At the transition-state theory on optB88-vdW//r2SCAN+rVV10 level, the reaction Ru(C6H6)(chd) → C12H13Ru* + H* (by C-H scission; Ru(C6H6)(chd) = (benzene)(1,3-cyclohexadiene)ruthenium) at a full inhibitor layer of acetic acid (bound by AcOH → C2H3O2* + ½ H2; 7.6 per nm²), less one molecule per cell, on bare Ru(0001) (1.57 nm² cell, gas at 10 Pa) (remark: not checked against measurements; with estimated vibrations) shows a k<sub>B</sub> T² d ln k/dT for the reaction from the adsorbed state at 250 °C of 2.37 eV, a log10[k(250 °C)/s⁻¹] for the adsorbed precursor state reacting of -10.0, a log10 of the reverse rate constant in s⁻¹ at 250 °C of 8.9 and a decadic logarithm of the reaction probability per incident molecule at 250 °C of -22.6. According to r2SCAN + T-matrix and Boltzmann transport, substitutional B on the Ga site in indium gallium zinc oxide (ZnInGaO<sub>4</sub>) [#160] (ordered structure, neutral charge state, defect concentration 1×10²⁰ cm⁻³) (remark: this method missed its lab check; the real, disordered material conducts heat much less well) has a mean phonon-defect scattering rate τ⁻¹ at 0.5 THz from the mass perturbation V<sub>M</sub> alone of 0.0040 ns⁻¹, a mean phonon-defect scattering rate τ⁻¹ at 1 THz from the mass perturbation V<sub>M</sub> alone of 0.059 ns⁻¹, a mean phonon-defect scattering rate τ⁻¹ at 1.5 THz from the mass perturbation V<sub>M</sub> alone of 0.29 ns⁻¹, a mean phonon-defect scattering rate τ⁻¹ at 2 THz from the mass perturbation V<sub>M</sub> alone of 0.81 ns⁻¹, a mean phonon-defect scattering rate τ⁻¹ at 3 THz from the mass perturbation V<sub>M</sub> alone of 1.4 ns⁻¹ and a mean phonon-defect scattering rate τ⁻¹ at 4 THz from the mass perturbation V<sub>M</sub> alone of 4.0 ns⁻¹. According to transition-state theory on rev-vdW-DF2//r2SCAN+rVV10, H2 adsorbed on a full inhibitor layer of methanesulfonic acid (bound by MeSO3H + OH* → CH3SO3* + H2O; 0.7 per nm²) on methylated amorphous SiO2 (a model of SiOCH), with 2.8 Si-CH3 and 1.4 OH per nm² (1.45 nm² cell, gas at 10 Pa) (remark: r2SCAN+rVV10 missed its lab check on layers' densities and losses; one patch of a glass that a learned potential made; the slab may have a lower form) has a log10(equilibrium coverage) of the molecularly adsorbed species at 250 °C, as a fraction of sites and with reactions neglected of -6.7. At the ωB97M-V//r2SCAN+rVV10 level, the reaction Al* + 3 F* + 2 C2H6(g) → Al vacancy + AlF(C2H5)2(g) + 2 HF(g) at a top Al atom (originally bonded to 3 F and 3 O) on fluorinated α-Al<sub>2</sub>O<sub>3</sub>(0001) with 10.2 F/nm² (reconstructed surface, 1.37 nm² cell) (remark: r2SCAN+rVV10 missed its lab check on which materials etch; the starting site has a lower form; the surface has many rebuilt forms, and lower ones may exist) shows a ΔE<sub>overall</sub> per atom removed of 8.46 eV.